Simulation summary

| Crystal | Space group | Case | Functional | Remark | Result | measured |
|---|---|---|---|---|---|---|
| WRu3 | P-6m2 | - | r²SCAN | - | total magnetic moment per atom 0.00 μ_B/atom | - |
| chromic fluoride (CrF3) | No. 167 | - | r2SCAN+DMFT at 600 K | - | site-averaged persistent magnetic moment μ_Cr in DMFT 2.94 Bohr magnetons | - |
| Os3Ta | No. 194 | (20-21)-oriented surface | r²SCAN | - | surface formation energy 2.99 J/m2 | - |
| BiSc2O2 | I4/mmm | - | r²SCAN | - | mass per unit volume 6.42 g/cm3; ΔE vs. competing phases 22 meV atom⁻¹; E_coh per atom 5.98 eV/atom; density of states at the Fermi level 0.11 per eV per atom | - |
| Sr3OTe2 | C2/c | - | r²SCAN | - | shear elastic modulus 21 GPa; tensile modulus 52 GPa | - |
| RbMgBO3 | P213 | - | HSE | - | computed band gap 6.19 eV | - |
| Sn4Pd15Mn | No. 123 | (100)-oriented surface | r²SCAN | - | surface formation energy 1.55 J/m2 | - |
| Pt2CsS3 | No. 166 | - | the RPA on a reaction (on r2SCAN's orbitals) | - | RPA-calculated energy change on liberating solid sulfur 1.10 eV per S atom | - |
| Mg2TeO5 | C2/c | - | evGW0 | - | computed band gap 5.87 eV | - |
| GaNi5As | No. 123 | - | r²SCAN | - | atomic volume 11.9 Å³/atom | - |
| α-BaZr(PO4)2 | C2/m | (101) surface | r2SCAN+rVV10 | - | surface formation energy 0.79 J/m2 | - |
| ScBr2Cl | No. 12 | - | HSE | - | computed direct band gap 4.14 eV | - |
| thortveitite-type dimanganese diphosphate | - | - | the RPA on the spins' coupling (on r2SCAN+U's orbitals) | too small to rank the orders | RPA energy gain of ferromagnetic over antiparallel alignment -2 meV per magnetic atom | - |
| Fe3ZrGe2 | No. 194 | (10-14)-oriented surface | r²SCAN | - | surface formation energy 1.66 J/m2 | - |
| CoErB | No. 62 | - | r²SCAN | - | mass per unit volume 9.29 g/cm3; ΔE vs. competing phases 100 meV atom⁻¹; density of states at the Fermi level 0.59 per eV per atom | - |
| MnAgF6 | No. 2 | - | the RPA on the spins' coupling (on r2SCAN+U's orbitals) | - | RPA energy gain of ferromagnetic over antiparallel alignment -7 meV per magnetic atom | - |
| wolframite-type gallium orthotantalate | - | - | r²SCAN | - | mass per unit volume 8.22 g/cm3; ΔE vs. competing phases -15 meV atom⁻¹; E_coh per atom 6.38 eV/atom | - |
| tantalum orthoborate (TaBO4) | No. 141 | - | r²SCAN | - | mass per unit volume 8.00 g/cm3; ΔE vs. competing phases -68 meV atom⁻¹; E_coh per atom 7.18 eV/atom | density = 7.86 g/cm³ (behierite) |
| ThNd2Si4 | No. 71 | (001)-oriented surface | r²SCAN | - | surface formation energy 0.89 J/m2 | - |
| AlSiS | Cmcm | - | r²SCAN | - | B_0 20 GPa | - |
| PtMgO3 | No. 148 | - | r²SCAN | - | total magnetic moment per atom 0.00 μ_B/atom | - |
| FeMn2V8 | No. 12 | - | r²SCAN | - | largest local moment 2.05 Bohr magnetons; net magnetization 0.01 T; modulus of the electron spin polarization P(E_F) 26 % | - |
| 2H delafossite silver aluminium oxide | - | - | the RPA on formation and cohesion (on r2SCAN's orbitals) | - | cohesive energy E_coh from ACFDT-RPA 4.94 eV/atom; energy of formation from the elements within the RPA -2.22 eV/atom | - |
| Fe8Pt | I4/mmm | (110) surface | r²SCAN | - | surface formation energy 2.30 J/m2 | - |